DFT results

At the DFT (PBE) level, Ca2TiFeO6 (space group P4/mmm) shows a density of states within about 0.2 eV of the Fermi level of 0.192 states/eV per atom, a spin polarisation near the Fermi level of -61.03 % and a largest spin moment on one atom of 2.698 μB.

According to DFT (PBE), Mg7ZnO8 (space group P2/m) (-3% biaxial strain in the (010) plane) has a lattice constant a of 5.058 Å, a lattice constant b of 3.060 Å, a lattice constant c of 9.687 Å, a density of 4.089 g/cm³, a mean distance to the nearest neighbour of 2.061 Å and a shortest distance from O to its first shell of neighbours of 2.052 Å.

At the MACE-MPA-0 (machine-learned potential) level, CNTaW (space group R3m, #160) shows a volume of 11 Å³ per atom.

At the LDA+SOC level, C3Hf4N (space group R-3m, #166) shows a density of states within about 0.2 eV of the Fermi level of 0.154 states/eV per atom.

According to SevenNet-0+D3(BJ) (machine-learned potential), ordered Hf0.5Zr0.5Cl4 (space group P2, #3) has a lowest optical phonon at the zone centre (negative if imaginary) of 37.00 cm⁻¹.

At the DFT (PBE) level, rock-salt zinc monoxide (space group Fm-3m, #225) (-1% biaxial strain in the (111) plane) shows an energy relative to the unstrained cell of 2.039 meV/atom and a mean in-plane stress, positive in tension of -3.037 GPa.

According to LAK, SnC (space group P63mc) (remark: doubtful: it includes the strain energy of another functional's geometry) has a formation energy of 0.7 eV per atom.

At the DFT (PBEsol) level, AsGe2Sn (space group Pmm2, #25) shows a density of states within about 0.2 eV of the Fermi level of 0.394 states/eV per atom and a mean Fermi velocity of 9.545 10⁵ m/s.

According to PET-MAD-S 1.6 (machine-learned potential), Ag3Cu4Al3 (space group P3m1) has a shear modulus (Hill average) of 42.65 GPa, a Young's modulus (Hill average) of 113.0 GPa, an elastic constant C11 of 165.3 GPa, an elastic constant C12 of 83.92 GPa, an elastic constant C13 of 71.47 GPa and an elastic constant C33 of 181.2 GPa.

At the r2SCAN meta-GGA level, a nanosheet of BaBi2Te4 (barium bismuth telluride) shows an ionization energy of 6.0 eV.

According to DFT (PBE), the Ta-Ag compound TaAg3 (space group Pm-3m, #221) (+1.5% uniaxial strain along [111]) (remark: doubtful) has an energy relative to the unstrained cell of 1.251 meV/atom.

At the PET-MAD-S 1.6+D3(BJ) (machine-learned potential) level, ordered InP0.5As0.5 (space group P-4m2, #115) (-0.8% biaxial strain in the (110) plane) shows an energy relative to the unstrained cell of 0.814 meV/atom and a mean in-plane stress, positive in tension of -0.602 GPa.